Calculated properties

Task: estimate the DFT (PBE) result for L21 AlNbRu2.
Answer: ΔHf -0.65 eV atom⁻¹

Q: What does DFT (PBE) give for ErNbNi8Zr2 (R3m, no. 160)?
A: The ΔHf is -0.34 eV atom⁻¹.

Q: What does DFT (PBE) give for AlSn (P-6m2)?
A: The ΔHf is 0.20 eV atom⁻¹.

Q: What does DFT (PBEsol) give for Zr3C2N (P-31m)?
A: The ΔHf is -1.12 eV atom⁻¹.

Q: What does PBE+D3(BJ) give for CdCl6Pt (R-3m, no. 166)?
A: The ΔHf is -0.73 eV atom⁻¹.

Q: What does SevenNet-l3i5+D3(BJ) (machine-learned potential) give for SnSi4C5 (R3m)?
A: The ΔHf is 0.00 eV atom⁻¹.

Q: What does DFT (r2SCAN) give for Au7Cu3 (C2, no. 5) (remark: doubtful: it includes the strain energy of another functional's geometry)?
A: The ΔHf is 0.03 eV atom⁻¹.

Task: estimate the DFT (LDA) result for Cd5S3Se2 (R3m).
Answer: ΔHf -0.61 eV atom⁻¹